DFT results

formula & space group & case & theory & remark & result \\
\hline
Ni2CoFeB4 & Pm & - & DFT-PBEsol & doubtful: the average over energy may be far from the value at the Fermi level itself, and can even change the other way & electronic density of states near the Fermi level (within about 0.4 eV) 0.391 states/eV per atom \\
GaAlAsSb & Pmm2 & - & DFT-PBEsol & - & volume 25.7 Å^3/atom \\
γ-CuBr & F-43m & (110) surface, 8.1 Å film & DFT-PBE & - & VBM depth below vacuum 5.11 eV \\
CrAl3Cd2S8 & R-3m & - & PET-OMat-S (machine-learned potential) & - & incompressibility 81 GPa \\
zinc thiogallate (1 0 1) surface & I-42m & 4.7 Å thick layer & DFT-PBEsol & - & surface formation energy 0.63 J/m^2 \\
SrMgSe2 & R-3m & neutral Se vacancy, under -1.5% of biaxial strain in the (0001) plane ({111} on the underlying cubic axes), 28-atom cell & HSE06@PBE & - & calculated widest band gap in the vicinity of the Fermi level 1.500 eV; calculated highest occupied to lowest unoccupied eigenvalue gap 1.289 eV \\
CdMgO2 & R-3m & - & DFT-PBEsol & - & E_f -1.90 eV per atom \\
SbRhS4 & - & bismuth dopant on a sulfur site (next to 3 Rh) in a sheet, 4.17% Bi substitution & r2SCAN+D3(BJ)-ATM & doubtful & WF 5.56 eV \\
silicon dioxide & Ima2 & nitrogen dopant on an oxygen site (site 3 of 3), 12.5% N substitution & PBE+D3(BJ) & - & total spin magnetic moment of the cell 1 μB; highest spin magnetic moment among all atomic sites 0.287 μB \\
CeBaO2F2 & R3m & - & DFT-PBE & - & volume 16.8 Å^3/atom \\
TiTaSi4 & Amm2 & (010) surface, 7.1 Å film & DFT-PBE & - & average nearest-neighbor distance 2.477 Å; extent of the slab's atomic coordinates along the surface normal 5.922 Å; minimum interatomic distance 2.359 Å \\
SbSeI & Pnma & neutral Se-on-I antisite, 24-atom cell & PBE+D3(BJ) & - & average outward breathing displacement of the defect's nearest neighbours -0.179 Å; largest displacement of a host atom 0.181 Å \\